Computed values

At the r²SCAN+D3(BJ)-ATM level, a nanosheet of GaIn$_{5}$S$_{3}$Se$_{3}$ in No. 8 (2 layers) shows a cleavage energy of 0.22 J/m2.